DFT results

| compound | symmetry | functional | result |
|---|---|---|---|
| ordered Hf0.875Zr0.125O2 | P-1, triclinic | r2SCAN+rVV10 | E_f -3.86 eV/atom |
| Ni5Si2 | Cccm, orthorhombic | DFT (r2SCAN) | incompressibility 220 GPa |